Computed values

| Crystal | Space group | Functional | N(E) within ~0.2 eV of EF [states/eV per atom] | Free-carrier plasma energy averaged over all directions [eV] | Mean ρ0 × λ over crystal directions [10⁻¹⁶ Ω m²] |
|---|---|---|---|---|---|
| orthorhombic ordered W₀.₅Mo₀.₅Rh | #47 | vdW-DF2 | 0.606 | 6.462 | 7.994 |